Computed values

compound; space group; functional; remark; result
MgCd5S6; C222; GGA-PBEsol; -; volume 24.4 Å³/atom
TiS2O6; P-3m1; rev-vdW-DF2; -; "hole mass (harmonic mean over directions) 1.391 m_e; median energy of the optical transitions 4.691 eV"
GaAl3P3Bi; R3m; GGA-PBEsol; without LO-TO splitting; highest zone-center phonon 402 cm-1
Sc2ZrIn; P4/mmm; LAK; -; volume 24.4 Å³/atom